DFT results

crystal & symmetry & theory & remark & result \\
\hline
Pt$_{3}$Rh & Pm-3m & vdW-DF-C09 & without LO-TO splitting & ω$_{max}$(Γ) 215 cm^-1 \\
Ti$_{3}$TaGa$_{2}$N$_{2}$ & P3m1 & DFT-PBEsol & - & compression modulus 184 GPa \\